CoPd2Pt in #10 | EAM (force field) | G_VRH 71.40 GPa | polycrystalline Young's modulus (Hill) 195.3 GPa | Voigt-Reuss-Hill Poisson ratio ν_VRH 0.367 | longitudinal wave velocity of the polycrystalline aggregate 4.934 km s⁻¹ | transverse acoustic velocity v_T in polycrystalline form 2.258 km s⁻¹ | Θ_D (elastic) 315.6 K
Ca2MgPdCd in #44, on the lattice of Ca2MgPdZn | PBEsol | DOS near E_F (about ±0.2 eV) 0.580 states/eV per atom
rock-salt TiN in Fm-3m, +1.2% biaxial strain in the (001) plane | MEAM (force field) | lowest zone-centre optic mode frequency (negative when imaginary) 424.1 cm^-1
MgLuIn3Al3 in P-4m2 | PBEsol | volume per atom 20.5 Å3/atom